DFT results

Ba2CaFeO6 in Fm-3m, (110) surface, 11.5 Å film
functional: BEEF-vdW
remark: doubtful: it includes the strain energy of another functional's geometry
surface energy: 1.10 J/m²

Fe4CoPd2Ni in P4mm, (1 1 0) surface, 5.6 Å thick layer
functional: GGA-PBEsol
surface energy: 2.33 J/m²

Rh2Co3Ni in P3m1, (11-20) surface, 3.9 Å film
functional: vdW-DF-cx
remark: doubtful: it includes the strain energy of another functional's geometry
surface energy: 3.12 J/m²

BeGeN2 in Pna21, (100) surface, 12.9 Å film
functional: r²SCAN
remark: doubtful: the cell isn't fully relaxed
surface energy: 2.19 J/m²

Zr3Ir2NiZnAl2 in Amm2, (010) surface, 18.3 Å film
functional: r²SCAN
surface energy: 2.30 J/m²

GaAl3P3As in P3m1, (11-20) surface, 9.7 Å thick layer
functional: r²SCAN+D4
remark: doubtful: it includes the strain energy of another functional's geometry
surface energy: 0.97 J/m²

SnHg3S4 in I-42m, (1 0 0) surface, 6.0 Å thick layer
functional: r²SCAN
surface energy: 0.17 J/m²

SrSbS2I in P21/m, (0 1 0) surface, 7.9 Å thick layer
functional: SevenNet-0 (machine-learned potential)
surface energy: 0.20 J/m²

ZrTiSi4 in P-1, (010) surface, 10.0 Å film
functional: PET-OMat-S (machine-learned potential)
surface energy: 1.47 J/m²

MgY3N in R-3c, (10-10) surface, 7.9 Å thick layer
functional: GGA-PBEsol
surface energy: 1.29 J/m²

Pt5Cu7 in C2/m, (0 1 0) surface, 12.1 Å thick layer
functional: GGA-PBEsol
surface energy: 1.92 J/m²

ScCu2Si in Cmcm, (0 0 1) surface, 12.6 Å thick layer
functional: PET-MAD-S 1.6 (machine-learned potential)
surface energy: 1.91 J/m²